compound; symmetry; case; functional; defect formation energy [eV]
In3SbBi2; Pmm2; neutral interstitial indium (In_i), relative to the pure elements, supercell of 24 atoms; PET-OMAD-S (machine-learned potential); 0.79